Compound	Space group	System	Theory	Remark	Residual resistivity per atomic percent in the dilute limit [μΩ cm per at.%]
W	Im-3m	substitutional Re atom (Re_W)	RPBE + defect scattering theory	spin-orbit coupling would change it	0.477
Co1 Si2	Fm-3m	Pd interstitial (Pd_i)	RPBE + defect scattering theory	not checked against measurements	6.92